We ran r²SCAN on the Ge_Si-H_i complex in 4H-SiC in P63mc, No. 186 (4H polytype, charge +1, Cs symmetry, atom: the defect's H, with 1 C and 1 Si as neighbours) and found that its ∠C–H–Si is 87 °.